Computed values

AgLi₂PSe₃S in Cm
functional: GGA-PBEsol
CBM effective mass: 0.46 mₑ

ZnCd₂PbSe₄ in Pm
functional: BEEF-vdW
CBM effective mass: 0.24 mₑ